Within r²SCAN, GeOsZr in P-62m is found to have a shear modulus of 105 GPa, a Young's modulus of 270 GPa, a Poisson ratio of 0.29, a density of 11.8 g/cm³, a hydrostatic bulk modulus of 212 GPa and a universal anisotropy index of 0.13.

LiLuSTe in P3m1 was studied in r2SCAN shifted to the HSE06 gap + spin-orbit coupling, where its refractive index at 589 nm (across c) equals 2.67 and its refractive index at 589 nm (along c) equals 2.39.

Within r²SCAN, Cu2Na2PuSe4 in C2/m is found to have a nearest neighbours (Cu–Se) of 2.45 Å, a nearest neighbours (Pu–Se) of 2.84 Å and a nearest neighbours (Na–Se) of 3.02 Å.

AgAtCl2 in C2/m was studied in r2SCAN + spin-orbit coupling, where its valence spin splitting equals 0.00 meV, its valence spin splitting coefficient α equals 0.00 eV Å, its conduction spin splitting equals 0.00 meV and its conduction spin splitting coefficient α equals 0.00 eV Å.